{"formula": "cobalt metal", "sg": "P63/mmc, #194", "case": "neutral monovacancy, ferromagnetic state", "xc": "PBEsol on rescaled RPBE geometries", "remark": "not checked against measurements", "energy of formation [eV]": 2.1, "expt.": "Co (fcc, Fm-3m): vacancy formation energy = 1.25 eV (polycrystal, 833 to 1333 K, inferred from quenched-in internal friction, attribution to single vacancies uncertain, quenching)"}